Calculated properties

At the level of a mean-field microkinetic model on optB88-vdW//rev-vdW-DF2 (worse than guessing on published processes), the Ir(C2H4)2(acac)/purge/NH3/purge cycle for thermal ALD of Ir on Ir(211) (doses: 10 Pa for 2 s then 100 Pa for 10 s, with 5 s purges, acac: acetylacetonate) (remark: this model missed its lab check; every site acts as a step edge in the model; the model has no sink for the precursor's carbon, so any that stays limits growth; self-limited growth) shows a net Ir growth per cycle (300 °C) of 2.2 atoms/nm² and a net Ir growth per cycle (400 °C) of 1.9 atoms/nm².